Within DFT-r2SCAN, Zr3Ru in P4/mmm is found to have a bulk modulus K of 123 GPa.
Cu$_2$MgGeTe$_4$ in I$\bar{4}$2m, no. 121 was studied in DFT-r2SCAN, where its ρ equals 5.36 g cm⁻³, its formation energy ΔE$_{cp}$ relative to the most competing phases equals 28 meV/atom and its cohesive energy equals 3.14 eV atom⁻¹.
Within HSE06 with spin-orbit coupling, Li$_2$TeCl$_6$ in P321, no. 150 is found to have an E$_g$,dir − E$_g$ (HSE06+SOC) of 0.00 eV and a spin–orbit lowering of the HSE06 gap E$_g$ of 0.44 eV.
Within r2SCAN+rVV10, Pr$_3$Th$_5$As$_8$ in R$\bar{3}$m, no. 166 is found to have a G-modulus of 54 GPa and an elastic modulus (E) of 136 GPa.
Within DFT-r2SCAN, Cu5DyGa7 in Imm2, No. 44 is found to have a G-modulus of 59 GPa and an elastic modulus (E) of 150 GPa.
Within GW (G0W0 from r2SCAN), Rb$_2$Ca$_2$O$_3$ in P2$_1$/c, no. 14 (start: r²SCAN) is found to have a calculated electronic band gap of 4.66 eV.
Ag$_2$Hf(PO$_4$)$_2$ in P$\bar{1}$, no. 2 (treated as non-magnetic) was studied in r2SCANh, where its volume equals 14.1 Å^3/atom.
Within the study of doping limits (r2SCAN+rVV10, against HSE06's band edges), Tl$_2$MgCl$_8$ in C2/m, no. 12 is found to have an n-type dopability limit below the conduction-band minimum (CBM) of 0.34 eV and a lowest Fermi level attainable by p-type doping, referenced to the VBM of 0.95 eV.
AgCuSnTe$_3$ in P2$_1$/m, no. 11 was studied in DFT-HSE06, where its calculated electronic band gap equals 0.00 eV.
K$_4$Hf$_5$O$_{12}$ in P$\bar{3}$m1, no. 164 was studied in an optimally tuned hybrid (PBE-based), where its optimally tuned α$_{SR}$ equals 28.1 % and its ⟨r²⟩ − ⟨r⟩² of the Wannier function used for tuning equals 1.17 Å².
Ba$_3$Ru$_2$O$_9$ in R$\bar{3}$m, no. 166 was studied in DFT-r2SCAN, where its noncollinear stabilization energy relative to the most stable collinear configuration equals 0.0 meV per magnetic atom, its stabilisation energy of non-collinear magnetic order at fixed crystal structure equals 0.0 meV per magnetic atom, its energy lowering from the most stable planar or collinear to a non-coplanar spin structure equals 0.0 meV per magnetic atom, its energy gain ΔE of the lowest spin order identified, collinear or noncollinear, vs. the candidate's own order equals 0.0 meV per magnetic atom, its net magnetic moment per magnetic atom with unconstrained spin directions equals 0.00 μ_B and its magnetisation μ₀M with spins free to rotate equals 0.00 T.
Within DFT-r2SCAN, MnCo in R-3m (no spin) is found to have a calculated electronic band gap of 0.00 eV.
Within DFT-r2SCAN, InGaO$_3$ II(10$\bar{1}$1) is found to have a surface energy of 1.42 J m⁻².
Within r2SCANh, osbornite (titanium(III) nitride) is found to have a net magnetic moment μ of 0.00 Bohr magnetons per atom.
BiInTeO$_6$ in P$\bar{3}$1c, no. 163 was studied in DFT-r2SCAN, where its bulk modulus K equals 138 GPa.
BiMg$_2$O$_2$(PO$_4$) in Cmcm, no. 63 was studied in DFT-r2SCAN, where its G-modulus equals 50 GPa and its elastic modulus (E) equals 127 GPa.
ordered GaSb$_{0.25}$P$_{0.75}$ in I$\bar{4}$2m, no. 121 was studied in r2SCAN+rVV10, where its E$_{form}$ equals -0.40 eV atom⁻¹.
Within DFT-HSE06, CaGaO(BO$_3$) in Ccc2, no. 37 is found to have an E$_{form}$ of -2.60 eV atom⁻¹.
InSbSe in Pm (scheme: MBD-FI, parts: layers) was studied in HSE06 without dispersion (on r2SCAN+rVV10's structures), where its HSE06 interlayer binding energy without van der Waals correction equals 0.9 meV/Å².
Ba$_2$SnS$_4$ in P2$_1$/c, no. 14 was studied in an estimate of Ce³⁺'s light (r2SCAN+U ΔSCF and a learned potential's force constants, scaled to measurement), where its estimated Ce³⁺ 5d–4f photoluminescence (PL) energy equals 2.46 eV.
Within DFT-r2SCAN, Lu2Ru2O7 in Fd-3m is found to have a bulk modulus K of 216 GPa.
BaZn$_2$O$_3$ in Immm, no. 71 was studied in DFT-r2SCAN, where its position of the hole polaron level relative to the valence band edge equals 1.03 eV and its self-trapped hole (STH) binding energy equals 0.10 eV.
Cu$_{16}$Cd$_7$PtO$_{32}$ in I$\bar{4}$, no. 82 was studied in r2SCAN+U, where its E$_{form}$ equals -0.79 eV atom⁻¹.
Sn$_7$MoO$_{16}$ in C2, no. 5 was studied in r2SCANh, where its calculated electronic band gap equals 1.22 eV.